{"compound": "GeSi₈C", "space_group": "Cm, no. 8", "method": "PBE0-1/3", "computed widest gap near the Fermi level [eV]": 1.396, "computed gap between filled and empty levels [eV]": 1.396}
{"compound": "RbCl₂F", "space_group": "Cm, no. 8", "system": "point defect Br_{F}, 1 out of 9", "method": "PBEsol", "computed widest gap near the Fermi level [eV]": 2.457, "computed gap between filled and empty levels [eV]": 2.457}